Task: estimate the DFT-HSE06 result for In_Si in BeAg2SiS4 in I-4 (1 of 5 replaced) (remark: doubtful: it includes the strain energy of another functional's geometry).
Answer: substitution energy E_sub 1.9 eV

Task: estimate the PET-OMAD-S (machine-learned potential) result for CaRh2GaGe(100) in P4/nmm (6.2-Å-thick slab).
Answer: specific surface energy 1.3 J m⁻²